Relaxed structures from a DFT study of these cases:
- the Ir-C pair (Ir on Cu's site and interstitial C) in Cu (Fm-3m); 108-site supercell
- Ir on Cu's site in Cu (Fm-3m); 108-site supercell
- interstitial C in Cu (Fm-3m); 108-site supercell

They can include metastable forms, forms that only their symmetry keeps from distorting, and reference structures, such as a clean host or a free molecule. Many lattices were held, and may come from another functional. Learned potentials proposed many of the starting structures, and made any amorphous part.

A supercell with Ir in place of Cu (107 Cu and 1 Ir atoms), relaxed in r2SCAN:
108
Lattice="0 0 10.7158 10.7158 0 0 0 10.7158 0" pbc="T T T"
Cu 0.01 0 0
Cu 3.562 0 0
Ir 7.144 0 0
Cu 1.786 1.791 0
Cu 5.332 1.811 0
Cu 8.955 1.811 0
Cu 0.006 3.578 0
Cu 3.566 3.578 0
Cu 7.144 3.582 0
Cu 1.786 5.358 0
Cu 5.353 5.358 0
Cu 8.934 5.358 0
Cu 0.006 7.138 0
Cu 3.566 7.138 0
Cu 7.144 7.134 0
Cu 1.786 8.925 0
Cu 5.332 8.904 0
Cu 8.955 8.904 0
Cu 1.786 0 1.791
Cu 5.332 0 1.811
Cu 8.955 0 1.811
Cu 0.009 1.793 1.793
Cu 3.563 1.793 1.793
Cu 7.144 1.811 1.811
Cu 1.786 3.577 1.79
Cu 5.351 3.581 1.793
Cu 8.936 3.581 1.793
Cu 0.005 5.358 1.79
Cu 3.567 5.358 1.79
Cu 7.144 5.358 1.791
Cu 1.786 7.139 1.79
Cu 5.351 7.135 1.793
Cu 8.936 7.135 1.793
Cu 0.009 8.923 1.793
Cu 3.563 8.923 1.793
Cu 7.144 8.904 1.811
Cu 0.006 0 3.578
Cu 3.566 0 3.578
Cu 7.144 0 3.582
Cu 1.786 1.79 3.577
Cu 5.351 1.793 3.581
Cu 8.936 1.793 3.581
Cu 0.004 3.576 3.576
Cu 3.568 3.576 3.576
Cu 7.144 3.578 3.578
Cu 1.786 5.358 3.575
Cu 5.353 5.358 3.577
Cu 8.934 5.358 3.577
Cu 0.004 7.14 3.576
Cu 3.568 7.14 3.576
Cu 7.144 7.138 3.578
Cu 1.786 8.925 3.577
Cu 5.351 8.923 3.581
Cu 8.936 8.923 3.581
Cu 1.786 0 5.358
Cu 5.353 0 5.358
Cu 8.934 0 5.358
Cu 0.005 1.79 5.358
Cu 3.567 1.79 5.358
Cu 7.144 1.791 5.358
Cu 1.786 3.575 5.358
Cu 5.353 3.577 5.358
Cu 8.934 3.577 5.358
Cu 0.003 5.358 5.358
Cu 3.569 5.358 5.358
Cu 7.144 5.358 5.358
Cu 1.786 7.141 5.358
Cu 5.353 7.139 5.358
Cu 8.934 7.139 5.358
Cu 0.005 8.925 5.358
Cu 3.567 8.925 5.358
Cu 7.144 8.925 5.358
Cu 0.006 0 7.138
Cu 3.566 0 7.138
Cu 7.144 0 7.134
Cu 1.786 1.79 7.139
Cu 5.351 1.793 7.135
Cu 8.936 1.793 7.135
Cu 0.004 3.576 7.14
Cu 3.568 3.576 7.14
Cu 7.144 3.578 7.138
Cu 1.786 5.358 7.141
Cu 5.353 5.358 7.139
Cu 8.934 5.358 7.139
Cu 0.004 7.14 7.14
Cu 3.568 7.14 7.14
Cu 7.144 7.138 7.138
Cu 1.786 8.925 7.139
Cu 5.351 8.923 7.135
Cu 8.936 8.923 7.135
Cu 1.786 0 8.925
Cu 5.332 0 8.904
Cu 8.955 0 8.904
Cu 0.009 1.793 8.923
Cu 3.563 1.793 8.923
Cu 7.144 1.811 8.904
Cu 1.786 3.577 8.925
Cu 5.351 3.581 8.923
Cu 8.936 3.581 8.923
Cu 0.005 5.358 8.925
Cu 3.567 5.358 8.925
Cu 7.144 5.358 8.925
Cu 1.786 7.139 8.925
Cu 5.351 7.135 8.923
Cu 8.936 7.135 8.923
Cu 0.009 8.923 8.923
Cu 3.563 8.923 8.923
Cu 7.144 8.904 8.904

A supercell with Ir in place of Cu and interstitial C (1 C, 107 Cu and 1 Ir atoms), relaxed in r2SCAN:
109
Lattice="0 0 10.7158 10.7158 0 0 0 10.7158 0" pbc="T T T"
Cu 1.786 0 1.784
Cu 5.204 0 1.811
C 7.144 0 1.793
Cu 9.084 0 1.811
Cu 0.034 1.815 1.791
Cu 3.538 1.815 1.791
Cu 7.144 1.94 1.811
Cu 1.786 3.588 1.793
Cu 5.329 3.606 1.791
Cu 8.959 3.606 1.791
Cu 0.016 5.358 1.793
Cu 3.556 5.358 1.793
Cu 7.144 5.358 1.784
Cu 1.786 7.128 1.793
Cu 5.329 7.109 1.791
Cu 8.959 7.109 1.791
Cu 7.144 8.776 1.811
Cu 0.034 8.9 1.791
Cu 3.538 8.9 1.791
Cu 0.029 0 3.597
Cu 3.542 0 3.597
Cu 1.786 1.801 3.59
Cu 5.33 1.814 3.598
Cu 8.958 1.814 3.598
Cu 0.01 3.582 3.583
Cu 3.562 3.582 3.583
Cu 7.144 3.601 3.597
Cu 1.786 5.358 3.582
Cu 5.343 5.358 3.59
Cu 8.944 5.358 3.59
Cu 0.01 7.134 3.583
Cu 3.562 7.134 3.583
Cu 7.144 7.114 3.597
Cu 1.786 8.915 3.59
Cu 5.33 8.902 3.598
Cu 8.958 8.902 3.598
Cu 7.144 0 3.688
Cu 1.786 0 5.363
Cu 5.338 0 5.381
Cu 8.95 0 5.381
Cu 0.007 1.794 5.367
Cu 3.565 1.794 5.367
Cu 7.144 1.806 5.381
Cu 1.786 3.579 5.362
Cu 5.35 3.579 5.367
Cu 8.938 3.579 5.367
Cu 0.007 5.358 5.362
Cu 3.565 5.358 5.362
Cu 7.144 5.358 5.363
Cu 1.786 7.137 5.362
Cu 5.35 7.137 5.367
Cu 8.938 7.137 5.367
Cu 0.007 8.922 5.367
Cu 3.565 8.922 5.367
Cu 7.144 8.91 5.381
Cu 0.022 0 7.134
Cu 3.55 0 7.134
Cu 7.144 0 7.148
Cu 1.786 1.798 7.134
Cu 5.342 1.801 7.142
Cu 8.945 1.801 7.142
Cu 0.009 3.581 7.138
Cu 3.563 3.581 7.138
Cu 7.144 3.594 7.134
Cu 1.786 5.358 7.138
Cu 5.346 5.358 7.134
Cu 8.942 5.358 7.134
Cu 0.009 7.135 7.138
Cu 3.563 7.135 7.138
Cu 7.144 7.122 7.134
Cu 1.786 8.918 7.134
Cu 5.342 8.914 7.142
Cu 8.945 8.914 7.142
Cu 1.786 0 8.915
Cu 5.3 0 8.883
Cu 8.988 0 8.883
Cu 0.027 1.802 8.912
Cu 3.545 1.802 8.912
Cu 7.144 1.844 8.883
Cu 1.786 3.583 8.919
Cu 5.342 3.598 8.912
Cu 8.946 3.598 8.912
Cu 0.012 5.358 8.919
Cu 3.56 5.358 8.919
Cu 7.144 5.358 8.915
Cu 1.786 7.132 8.919
Cu 5.342 7.117 8.912
Cu 8.946 7.117 8.912
Cu 0.027 8.914 8.912
Cu 3.545 8.914 8.912
Cu 7.144 8.872 8.883
Ir 7.144 0 10.618
Cu 0.027 0 10.696
Cu 3.545 0 10.696
Cu 1.786 1.8 10.707
Cu 5.301 1.842 10.682
Cu 8.986 1.842 10.682
Cu 0.017 3.589 10.708
Cu 3.555 3.589 10.708
Cu 7.144 3.599 10.696
Cu 1.786 5.358 10.71
Cu 5.344 5.358 10.707
Cu 8.944 5.358 10.707
Cu 0.017 7.127 10.708
Cu 3.555 7.127 10.708
Cu 7.144 7.117 10.696
Cu 1.786 8.916 10.707
Cu 5.301 8.873 10.682
Cu 8.986 8.873 10.682

A supercell with Ir in place of Cu and interstitial C (1 C, 107 Cu and 1 Ir atoms), relaxed in r2SCAN:
109
Lattice="0 0 10.7158 10.7158 0 0 0 10.7158 0" pbc="T T T"
Cu 1.811 0.021 1.789
Cu 5.314 0.017 1.812
Cu 8.955 0.122 1.812
Cu 0.032 1.819 1.792
Cu 3.564 1.802 1.792
Cu 7.126 1.83 1.812
Cu 1.797 3.577 1.791
Cu 5.342 3.58 1.792
Cu 8.936 3.582 1.792
Cu 0.023 5.336 1.79
Cu 3.566 5.347 1.791
Cu 7.123 5.333 1.789
Cu 8.93 7.02 1.786
Cu 1.808 7.121 1.79
Cu 5.325 7.111 1.792
Cu 0.123 8.93 1.786
Cu 3.562 8.923 1.792
Cu 7.022 8.904 1.812
C 8.933 8.927 1.789
Cu 0.024 0.023 3.596
Cu 3.567 0.012 3.591
Cu 7.121 0.023 3.603
Cu 1.795 1.798 3.582
Cu 5.345 1.799 3.589
Cu 8.936 1.819 3.604
Cu 0.016 3.575 3.588
Cu 3.569 3.575 3.584
Cu 7.131 3.577 3.591
Cu 5.346 5.349 3.582
Cu 8.933 5.336 3.595
Cu 1.793 5.351 3.58
Cu 0.023 7.121 3.595
Cu 3.569 7.128 3.588
Cu 7.121 7.12 3.596
Cu 1.808 8.926 3.595
Cu 5.325 8.924 3.604
Cu 8.93 8.93 3.695
Cu 1.792 0.005 5.364
Cu 5.347 0.007 5.369
Cu 8.933 0.021 5.383
Cu 0.01 1.798 5.367
Cu 3.568 1.796 5.365
Cu 7.137 1.797 5.369
Cu 1.792 3.575 5.364
Cu 5.348 3.576 5.365
Cu 8.935 3.577 5.369
Cu 0.008 5.351 5.365
Cu 3.569 5.352 5.364
Cu 7.139 5.352 5.364
Cu 1.793 7.136 5.365
Cu 5.346 7.134 5.367
Cu 8.933 7.121 5.38
Cu 0.023 8.926 5.38
Cu 3.566 8.925 5.369
Cu 7.123 8.927 5.383
Cu 0.019 0.012 7.139
Cu 3.563 0.007 7.135
Cu 7.133 0.011 7.14
Cu 1.793 1.796 7.14
Cu 5.344 1.8 7.133
Cu 8.936 1.802 7.136
Cu 0.012 3.575 7.141
Cu 3.568 3.576 7.14
Cu 7.137 3.581 7.135
Cu 8.935 5.347 7.138
Cu 1.792 5.352 7.141
Cu 5.348 5.351 7.14
Cu 0.016 7.128 7.141
Cu 3.569 7.132 7.141
Cu 7.131 7.125 7.139
Cu 1.797 8.925 7.138
Cu 5.342 8.924 7.136
Cu 8.936 8.923 7.134
Cu 1.797 0.007 8.919
Cu 5.32 0.006 8.892
Cu 8.956 0.017 8.886
Cu 0.017 1.799 8.917
Cu 3.561 1.8 8.916
Cu 7.138 1.824 8.892
Cu 1.793 3.576 8.92
Cu 5.344 3.583 8.916
Cu 8.936 3.58 8.914
Cu 0.01 5.349 8.918
Cu 7.137 5.347 8.919
Cu 3.568 5.351 8.92
Cu 1.795 7.134 8.918
Cu 5.345 7.127 8.917
Cu 8.936 7.111 8.897
Cu 0.032 8.924 8.897
Cu 3.564 8.924 8.914
Cu 7.126 8.904 8.886
Cu 8.955 8.904 10.594
Cu 0.031 0.023 10.693
Cu 3.568 0.011 10.704
Ir 7.111 0.033 10.683
Cu 1.797 1.797 10.709
Cu 5.32 1.824 10.71
Cu 8.956 1.83 10.698
Cu 0.019 3.577 10.703
Cu 3.563 3.581 10.709
Cu 7.133 3.576 10.704
Cu 5.347 5.347 10.709
Cu 8.933 5.333 10.695
Cu 1.792 5.352 10.711
Cu 0.024 7.12 10.693
Cu 3.567 7.125 10.703
Cu 7.121 7.113 10.693
Cu 1.811 8.927 10.695
Cu 5.314 8.904 10.698

A supercell with Ir in place of Cu and interstitial C (1 C, 107 Cu and 1 Ir atoms), relaxed in r2SCAN:
109
Lattice="0 0 10.7158 10.7158 0 0 0 10.7158 0" pbc="T T T"
Ir 7.179 0 0.021
Cu 10.695 0 0.026
Cu 1.763 1.808 0.024
Cu 5.357 1.831 0.022
Cu 8.956 1.826 0.013
Cu -0.001 3.589 0.007
Cu 3.568 3.599 0.021
Cu 7.152 3.588 0.004
Cu 1.778 5.358 0.013
Cu 5.367 5.358 0.012
Cu 8.933 5.358 0.007
Cu -0.001 7.127 0.007
Cu 3.568 7.117 0.021
Cu 7.152 7.128 0.004
Cu 1.763 8.908 0.024
Cu 5.357 8.885 0.022
Cu 8.956 8.89 0.013
Cu 3.567 0 0.117
Cu 1.764 0 1.815
Cu 5.357 0 1.829
Cu 8.963 0 1.83
Cu 0.002 1.8 1.803
Cu 3.563 1.809 1.816
Cu 7.154 1.819 1.818
Cu 1.781 3.584 1.798
Cu 5.359 3.589 1.8
Cu 8.937 3.588 1.799
Cu 3.57 5.358 1.799
Cu 7.151 5.358 1.795
Cu 10.714 5.358 1.798
Cu 1.781 7.132 1.798
Cu 5.359 7.126 1.8
Cu 8.937 7.127 1.799
Cu 0.002 8.916 1.803
Cu 3.563 8.906 1.816
Cu 7.154 8.897 1.818
Cu 0 0 3.584
Cu 3.568 0 3.579
Cu 7.156 0 3.574
Cu 1.775 1.802 3.578
Cu 5.366 1.804 3.577
Cu 8.937 1.801 3.581
Cu -0.001 3.582 3.577
Cu 3.57 3.585 3.575
Cu 7.15 3.585 3.578
Cu 1.78 5.358 3.574
Cu 5.362 5.358 3.577
Cu 8.935 5.358 3.577
Cu -0.001 7.133 3.577
Cu 3.57 7.131 3.575
Cu 7.15 7.13 3.578
Cu 1.775 8.914 3.578
Cu 5.366 8.912 3.577
Cu 8.937 8.915 3.581
Cu 1.771 0 5.337
Cu 5.38 0 5.329
Cu 8.93 0 5.343
Cu 3.57 1.81 5.333
Cu 7.153 1.795 5.349
Cu 5.361 3.584 5.349
Cu 3.571 5.358 5.348
Cu 5.361 7.132 5.349
Cu 3.57 8.906 5.333
Cu 7.153 8.921 5.349
Cu 10.712 1.798 5.351
Cu 1.783 3.583 5.351
Cu 8.933 3.583 5.352
Cu 7.151 5.358 5.353
Cu 10.713 5.358 5.352
Cu 1.783 7.133 5.351
Cu 8.933 7.133 5.352
Cu 10.712 8.918 5.351
Cu 3.581 0 7.019
Cu 7.168 0 7.117
Cu 10.689 0 7.106
Cu 1.764 1.81 7.118
Cu 5.375 1.813 7.113
Cu 8.935 1.805 7.122
Cu 3.57 3.597 7.122
Cu 7.151 3.584 7.134
Cu 10.711 3.585 7.134
Cu 1.777 5.358 7.13
Cu 5.366 5.358 7.128
Cu 8.933 5.358 7.132
Cu 3.57 7.119 7.122
Cu 7.151 7.132 7.134
Cu 10.711 7.131 7.134
Cu 1.764 8.906 7.118
Cu 5.375 8.903 7.113
Cu 8.935 8.911 7.122
Cu 1.636 0 8.918
C 3.529 0 8.921
Cu 5.435 0 8.91
Cu 8.966 0 8.902
Cu 7.166 1.822 8.907
Cu 10.697 1.819 8.924
Cu 3.558 1.909 8.928
Cu 1.763 3.602 8.927
Cu 5.371 3.602 8.924
Cu 8.932 3.591 8.924
Cu 3.569 5.358 8.927
Cu 7.152 5.358 8.926
Cu 10.706 5.358 8.925
Cu 1.763 7.113 8.927
Cu 5.371 7.114 8.924
Cu 8.932 7.125 8.924
Cu 3.558 8.807 8.928
Cu 7.166 8.894 8.907
Cu 10.697 8.897 8.924
